Simulation summary

rhombohedral AlBNAs (R3m, No. 160) was studied in PET-OMat-S (machine-learned potential), where its formation energy equals -0.58 eV atom⁻¹.

Within GGA-PBEsol, NbP (I41md) (+0.8% biaxial strain in the (001) plane) is found to have a (001) out-of-plane strain of -0.651 %.

Ge2Ta2O7 (Fd-3m) (on the lattice of Sn2Ta2O7) was studied in GGA-PBE, where its mean distance to the closest neighbouring atom equals 2.097 Å and its average of the 2 shortest interatomic distances from the Ge site equals 2.322 Å.

monoclinic Cd2SeSO8 (Pm, No. 6) (under biaxial strain of +1% in the (001) plane) was studied in SevenNet-0 (machine-learned potential), where its average volume per atom equals 13.9 A^3/atom.

monoclinic KLaC2O6 (Cm, No. 8) (under biaxial strain of +1.5% in the (001) plane) was studied in GGA-PBEsol, where its average volume per atom equals 13.6 A^3/atom.

orthorhombic WMoIrAg (Pmm2, No. 25) (lattice fixed to that of WMoIrCu) was studied in GGA-PBEsol, where its density of states within about 0.2 eV of the Fermi energy equals 0.636 states/eV per atom, its ⟨vF⟩ equals 4.150 10⁵ m/s, its isotropically averaged Drude plasma energy equals 4.981 eV and its direction-averaged ρλ equals 9.439 10⁻¹⁶ Ω m².

Within GGA-PBE, ScVC2 (R-3m) (-2.4% biaxial strain in the (10-10) plane) is found to have a unit-cell parameter a of 3.085 Å, a cell parameter along the c axis of 15.04 Å, a mass density of 4.916 g/cm³, a mean distance to the closest neighbouring atom of 2.116 Å, a shortest V–neighbor distance in the first coordination shell of 2.075 Å and a largest V–ligand distance in the first coordination shell of 2.115 Å.

rock-salt LaN (Fm-3m) was studied in SevenNet-l3i5 (machine-learned potential), where its formation energy equals -1.37 eV atom⁻¹. In experiments on it, the formation enthalpy is -299.4 kJ/mol (298 K).